According to SOGGA, Y2O2ClBr in P4mm (using the La2O2ClBr cell parameters) has a calculated band gap E_g of 4.2 eV.

At the r2SCAN level, Ga2Al3P5 in R3m (under 1 GPa pressure) shows a lowest optical-branch frequency at the BZ center (negative for an imaginary mode) of 68.46 1/cm, an orientationally averaged electronic relative permittivity ε_r,∞ of 8.073, a static refractive index n(0) averaged over directions of 2.841 and a Δn (n_e − n_o) of -0.017.